r2SCAN + SOC gives conduction-band electrons in LiPrGe in P-62m (remark: The undoped crystal's own electrons and holes change the coefficient by 10 μV/K or more up to 10¹⁹ per cm³ at 300 K, up to 10²⁰ at 600 K and up to 10²⁰ at 900 K, and the second set's often at heavier doping and lower temperature too. Those values hang on the overlap, and on giving electrons and holes the same relaxation time. r2SCAN can close a real gap. In the DFT code and without spin-orbit coupling, HSE06 gives these bands no gap) a Seebeck coefficient at 900 K (doping 1e+18 per cm³) of -29 μV/K, a Seebeck coefficient at 900 K (doping 1e+19 per cm³) of -33 μV/K, a Seebeck coefficient at 900 K (doping 1e+20 per cm³) of -61 μV/K and a Seebeck coefficient at 900 K (doping 1e+21 per cm³) of -40 μV/K.
r2SCAN + SOC gives holes in IrF3 in R-3c (remark: The undoped crystal's own electrons and holes change the coefficient by 10 μV/K or more up to 10¹⁸ per cm³ at 900 K, and the second set's often at heavier doping and lower temperature too. Those values hang on the gap, and on giving electrons and holes the same relaxation time. r2SCAN usually makes a gap too narrow. HSE06 gives these bands a gap of 3.11 eV) a Seebeck coefficient at 300 K (doping 1e+18 per cm³) of 667 μV/K, a Seebeck coefficient at 300 K (doping 1e+19 per cm³) of 469 μV/K, a Seebeck coefficient at 300 K (doping 1e+20 per cm³) of 278 μV/K and a Seebeck coefficient at 300 K (doping 1e+21 per cm³) of 132 μV/K.
r²SCAN gives Zr2Pt2AlSb in I-42d a rms displacement along one axis at 298 K (Zr) of 0.063 Å, a rms displacement along one axis at 298 K (Pt) of 0.065 Å, a rms displacement along one axis at 298 K (Al) of 0.075 Å and a rms displacement along one axis at 298 K (Sb) of 0.066 Å.
r2SCAN + SOC predicts that conduction-band electrons in BiMg2ScO6 in R3 has a Seebeck coefficient at 600 K (doping 1e+18 per cm³) of -526 μV/K, a Seebeck coefficient at 600 K (doping 1e+19 per cm³) of -330 μV/K, a Seebeck coefficient at 600 K (doping 1e+20 per cm³) of -154 μV/K and a Seebeck coefficient at 600 K (doping 1e+21 per cm³) of -72 μV/K.
r2SCAN+U predicts that MgNiO2 in I41/amd has a rms displacement along one axis at 0 K (Mg) of 0.047 Å, a rms displacement along one axis at 0 K (Ni) of 0.037 Å and a rms displacement along one axis at 0 K (O) of 0.051 Å.
r²SCAN predicts that holmium orthotantalate in P2/c (remark: without LO-TO splitting) has a highest zone-center phonon of 819 cm⁻¹.
r²SCAN gives ordered AlAs0.5P0.5 in I-42d (remark: without LO-TO splitting) a highest zone-center phonon of 426 cm⁻¹.
HSE06 + SOC predicts that CuTaS3 in Pnma has a undoped carriers of each sign (600 K) of 4e+15 per cm³ and a undoped carriers of each sign (900 K) of 3.1e+17 per cm³.
r2SCAN + SOC predicts that K4BaU3O12 in Im-3m has a undoped carriers of each sign (900 K) of 3.1e+16 per cm³.
r²SCAN gives BaZnOSe in Cmcm a rms displacement at 298 K (Ba, a) of 0.098 Å, a rms displacement at 298 K (Ba, b) of 0.101 Å, a rms displacement at 298 K (Ba, c) of 0.097 Å, a rms displacement at 298 K (Zn, a) of 0.091 Å, a rms displacement at 298 K (Zn, b) of 0.088 Å and a rms displacement at 298 K (Zn, c) of 0.090 Å.
PBEsol + SOC gives LaMg2Sb2 in P-3m1 a plasma energy of 3.2 eV, a root mean square Fermi speed of 0.51 ×10⁶ m/s, a coupling weighted logarithmic mean phonon energy of 10 meV, a coupling weighted root mean square phonon energy of 13 meV, a lambda times mean square phonon energy of 60 meV² and a phonon energy below which half of lambda lies of 9.8 meV.
r²SCAN gives AuSiAs in C2 (for T = 300 K) a frequency below which heat is carried (50%) of 45 cm-1 and a frequency below which heat is carried (90%) of 85 cm-1.